CdCuP4Si2 (space group I-4, no. 82) was studied in DFT-HSE06 (remark: doubtful: it includes the strain energy of another functional's geometry), where its ΔE_mix vs. I-42d CuSiP2 and I-42d CdSiP2 equals 34.61 meV per atom.